Computed values

rhombohedral RbLiAl2Cl8 [R-3, No. 148] by r2SCAN+rVV10 → electric field gradient (EFG) V$_{zz}$ at rubidium nuclei 0.29 ×10²¹ V/m², η$_Q$(Rb) 0.00, magnitude of the Rb quadrupole coupling constant 0.928 MHz, highest pure quadrupole resonance frequency of rubidium 0.464 MHz, electric field gradient (EFG) V$_{zz}$ at lithium nuclei -0.009 ×10²¹ V/m², η$_Q$(Li) 0.00
HfNi$_2$ScSn$_2$ [P3m1] by r2SCAN meta-GGA → DOS at E$_F$ with SOC 0.65 per eV per atom